With r²SCAN, we obtain for an ordered substitutional alloy with Be occupying 1/16 of the Si sites in Si [#227] (neutral Si15Be supercell, space group F-43m, (111)[11-2] shear, all other stress components relaxed) an interatomic distance of the most elongated Si-Be neighbor pair at 0% applied shear strain of 2.256 Å, an interatomic distance of the most elongated Si-Be neighbor pair at 1.4% applied shear strain of 2.255 Å, an interatomic distance of the most elongated Si-Be neighbor pair at 3.5% applied shear strain of 2.244 Å, an interatomic distance of the most elongated Si-Be neighbor pair at 7% applied shear strain of 2.245 Å, an interatomic distance of the most elongated Si-Be neighbor pair at 10.5% applied shear strain of 2.245 Å and an interatomic distance of the most elongated Si-Be neighbor pair at 14% applied shear strain of 2.254 Å.